First-principles data

Q: What does DFT-r2SCAN give for SrFeAl11 [No. 12]?
A: The mean Bader charge on strontium atoms is 1.25 e, the mean Bader charge on iron atoms is -1.81 e and the mean Bader charge on aluminum atoms is 0.05 e.

Q: What does r²SCAN+rVV10 give for Rb2SrGeCl6 [P21/c]?
A: The mean Bader charge on rubidium atoms is 0.87 e, the mean Bader charge on strontium atoms is 1.61 e, the mean Bader charge on germanium atoms is 1.21 e and the mean Bader charge on chlorine atoms is -0.76 e.

Task: estimate the DFT-r2SCAN result for ErNiB4 [No. 139].
Answer: mean Bader charge on erbium atoms 1.81 e, mean Bader charge on nickel atoms -0.11 e and mean Bader charge on boron atoms -0.42 e

Task: estimate the DFT-r2SCAN result for LaMgPdAg [No. 160].
Answer: mean Bader charge on lanthanum atoms 1.47 e, mean Bader charge on magnesium atoms 1.43 e, mean Bader charge on palladium atoms -1.71 e and mean Bader charge on silver atoms -1.20 e

Task: estimate the DFT-r2SCAN result for BaCo8P4 [No. 87].
Answer: mean Bader charge on barium atoms 1.30 e, mean Bader charge on cobalt atoms 0.14 e and mean Bader charge on phosphorus atoms -0.61 e

Task: estimate the DFT-r2SCAN result for Li4As2O7 [No. 2].
Answer: mean Bader charge on lithium atoms 0.90 e, mean Bader charge on arsenic atoms 2.83 e and mean Bader charge on oxygen atoms -1.32 e

Q: What does r²SCAN+rVV10 give for Cs2UNp2S6 [No. 12]?
A: The mean Bader charge on cesium atoms is 0.81 e, the mean Bader charge on uranium atoms is 2.08 e, the mean Bader charge on neptunium atoms is 1.90 e and the mean Bader charge on sulfur atoms is -1.25 e.

Q: What does DFT-r2SCAN give for CaInNbO5 [No. 15]?
A: The mean Bader charge on calcium atoms is 1.62 e, the mean Bader charge on indium atoms is 1.91 e, the mean Bader charge on niobium atoms is 2.93 e and the mean Bader charge on oxygen atoms is -1.29 e.